Simulation summary

## In2S7Sn3 (P21/m), neutral Sn vacancy defect (site 1 of 3), periodic cell with 48 atoms
HISS results
remark: doubtful
calculated width of the largest electronic gap close to EF: 0.710 eV

## AlAu2 (Cmc21), neutral Au vacancy defect (9-fold site), periodic cell with 36 atoms
HSE results
electronic density of states near the Fermi level (within about 0.4 eV): 0.251 states/eV per atom

## Li2BrI (I-42d)
GGA-PBEsol results
Debye temperature (elastic): 141.8 K

## Al2NiSr (Cmcm), Si substituting for Al, substituted fraction x = 1/16
MACE-MPA-0 (machine-learned potential) results
substitutional energy: -0.2 eV